Simulation summary

## amorphous SiO2 with a methylated surface, used as a model of SiOCH, having 2.8 Si-CH3 and 1.4 OH per square nanometer, bis(ethylcyclopentadienyl)ruthenium adsorbed, cell footprint 1.45 nm²
r²SCAN+rVV10 results
remark: not checked against measurements; one patch of a glass that a learned potential made; the slab may have a lower form
molecular adsorption energy (negative if bound): -0.84 eV

## clean (110) surface of tungsten, tetrakis(dimethylamido)hafnium adsorbed on a full inhibitor layer of isopropanol (bound by iPrOH → C3H7O* + ½ H2; 4.0 per nm²), less one molecule per cell,, cell footprint 1.48 nm²
rev-vdW-DF2//r²SCAN+rVV10 results
remark: not checked against measurements
molecular adsorption energy (negative if bound): -0.60 eV